DFT results

[DFT (PBEsol)] L12 Mg3In [Pm-3m]: lowest zone-center optical phonon frequency (negative if imaginary) = 127.2 1/cm, λep = 0.372, electron MFP at 300 K = 15.82 nm
[r2SCAN meta-GGA] tetragonal ordered Rb2Se0.5Te0.5 [P4/mmm]: lowest zone-center optical phonon frequency (negative if imaginary) = 49.30 1/cm, lattice thermal conductivity (κxx + κyy + κzz)/3 at 300 K = 1.473 W/m-K, κph(300 K) perpendicular to the c axis = 1.506 W/m-K, phonon thermal conductivity along the c-axis at 300 K = 1.408 W/m-K, directionally averaged lattice thermal conductivity at 300 K without isotope scattering = 1.480 W/m-K
[DFT (PBEsol)] orthorhombic CuLaSe2 [Pmma], using the LaCuS2 cell parameters: lowest zone-center optical phonon frequency (negative if imaginary) = -40.78 1/cm
[DFT (PBEsol)] orthorhombic SnNi5 [Cmmm]: lowest zone-center optical phonon frequency (negative if imaginary) = 138.8 1/cm
[r²SCAN+D3(BJ)] monoclinic GeSnS2Se2 [Cm], using the ZrSnS2Se2 cell parameters: lowest zone-center optical phonon frequency (negative if imaginary) = 77.07 1/cm
[r²SCAN+D3(BJ)] rhombohedral ZrSe2 [R-3m], using the ZrS2 cell parameters: lowest zone-center optical phonon frequency (negative if imaginary) = 28.14 1/cm
[DFT (PBEsol)] monoclinic GaCsS2 [C2], using the CsGaSe2 cell parameters: lowest zone-center optical phonon frequency (negative if imaginary) = 25.00 1/cm, orientationally averaged electronic relative permittivity εr,∞ = 3.332, direction-averaged n(0) = 1.825
[r2SCAN meta-GGA] rhombohedral GaCr2C [R3m]: lowest zone-center optical phonon frequency (negative if imaginary) = 125.9 1/cm
[r²SCAN+rVV10] monoclinic HgCN2 [P2_1/c], +3% biaxial strain parallel to (010): lowest zone-center optical phonon frequency (negative if imaginary) = 28.52 1/cm
[r2SCAN meta-GGA] Rb4AlGa3Si2Ge2 [Imm2], +2.4% uniaxial strain along [001]: lowest zone-center optical phonon frequency (negative if imaginary) = 45.75 1/cm
[r2SCAN meta-GGA] orthorhombic Cu5Si [Cmmm]: lowest zone-center optical phonon frequency (negative if imaginary) = 143.7 1/cm
[r2SCAN meta-GGA] alpha-IrV, uniaxial [100] strain of -0.5%: lowest zone-center optical phonon frequency (negative if imaginary) = 121.7 1/cm
[DFT (PBEsol)] monoclinic Zn3Be2Se3TeS [Cm]: lowest zone-center optical phonon frequency (negative if imaginary) = 63.61 1/cm, orientationally averaged electronic relative permittivity εr,∞ = 7.000, direction-averaged n(0) = 2.646
[PET-OMAD-S (machine-learned potential)] HfCuGa2 [P4/mmm]: lowest zone-center optical phonon frequency (negative if imaginary) = 94.96 1/cm
[HSE06 hybrid DFT] rhombohedral GaInPAs [R3m], -1.5% biaxial strain parallel to (0001): lowest zone-center optical phonon frequency (negative if imaginary) = 44.58 1/cm
[SevenNet-l3i5+D3(BJ) (machine-learned potential)] alpha-As2Te3, uniaxial [001] strain of -4.5%: lowest zone-center optical phonon frequency (negative if imaginary) = 37.56 1/cm
[PET-OMAD-S (machine-learned potential)] hexagonal LiCsS [P6_3/mmc]: lowest zone-center optical phonon frequency (negative if imaginary) = 45.40 1/cm
[PET-OMat-S (machine-learned potential)] cubic Cu4NbMg [F-43m]: lowest zone-center optical phonon frequency (negative if imaginary) = 94.05 1/cm
[SevenNet-0 (machine-learned potential)] rhombohedral GaNi2Fe2 [R-3m], using the Fe2Ni2Al cell parameters: lowest zone-center optical phonon frequency (negative if imaginary) = 134.6 1/cm
[HSE06 hybrid DFT] rhombohedral InCu2TlCl6 [R-3], at 1 gigapascals: lowest zone-center optical phonon frequency (negative if imaginary) = 37.88 1/cm
[DFT (PBEsol)] cubic In2MgCa [Fm-3m]: lowest zone-center optical phonon frequency (negative if imaginary) = 82.37 1/cm
[PET-OMat-S (machine-learned potential)] orthorhombic Co4WTa [Cmmm], using the TaWMo4 cell parameters: lowest zone-center optical phonon frequency (negative if imaginary) = 49.33 1/cm
[PET-OMat-S (machine-learned potential)] tetragonal Pd3Ti [I4/mmm]: lowest zone-center optical phonon frequency (negative if imaginary) = 126.5 1/cm
[PET-OMat-S (machine-learned potential)] cubic AlCoIrTi [F-43m]: lowest zone-center optical phonon frequency (negative if imaginary) = 176.3 1/cm